According to r2SCAN, SrNiGa3 (Cmcm) has a calculated band gap Eg of 0.00 eV. According to isotropic Eliashberg theory in PBEsol, TaNb (Cmme) has an isotropic Migdal–Eliashberg critical temperature of 11.1 K. At the r2SCAN with the coupling to phonons level, LiPdCuGe (F-43m) shows a r2SCAN Sommerfeld coefficient of 5.29 mJ/(mol K²). At the r2SCAN+rVV10 level, Rb2MnCl4 (I4/mmm) shows a calculated band gap Eg of 3.57 eV. At the r2SCAN+rVV10 level, BaNiSn3 (Pm-3m) shows a density of 6.88 g/cm3, a crystal binding energy relative to isolated atoms of 3.75 eV atom⁻¹ and an electronic density of states at the Fermi level N(EF) of 0.496 per eV per atom. At the DD-r2SCANH with spin-orbit coupling level, Sr(SCN)2 (C2/m) shows a calculated band gap Eg of 5.82 eV. At the r2SCAN level, CaYSi2 (Amm2) shows a formation energy of -0.71 eV atom⁻¹. According to r2SCAN+rVV10, for the best-conducting or the mean polarisation, BaIrIn2 (Cmcm) has a lowest plasmon excitation energy (polarization-averaged or polarized along the best-conducting direction) of 11.12 eV. At the r2SCAN, of the electrons alone, at long wavelengths level, Y2Te5O13 (P-1) shows a birefringence Δn of 0.101 and a real part of the refractive index of 2.069. At the HSE06 level, SrAgAs (P6_3/mmc) shows a calculated band gap Eg of 0.43 eV. At the r2SCAN level, NaLaNb4O12 (P2) shows a formation energy of -3.03 eV atom⁻¹. According to r2SCAN, Cs3ScV2O8 (P-3m1) has a formation energy of -2.76 eV atom⁻¹.